{"compound": "BaLa2ZnS5", "space_group": "I4/mcm", "system": "at 600 K", "method": "r2SCAN", "frequency ω at which the normalized cumulative κL reaches 50% [cm^-1]": 38, "frequency ω at which the normalized cumulative κL reaches 90% [cm^-1]": 138}
{"compound": "KCr5S8", "space_group": "C2/m", "method": "r2SCAN", "remark": "without LO-TO splitting", "highest optical phonon frequency at Γ [cm^-1]": 381}